Task: estimate the HSE06 result for W on Hf's site next to a vacancy of Hf in monoclinic HfO2 (space group P21/c) (net spin 1 μB at charge +1 and 0 μB at charge 0, in a metastable form at charge 0) (remark: one charge is never the lowest (negative U); such energies were too low in their lab check).
Answer: E_em^vert (e⁻ capture, initial q = +1) 2.29 eV and optical ionization energy (vertical) for electron detrapping from charge 0 5.37 eV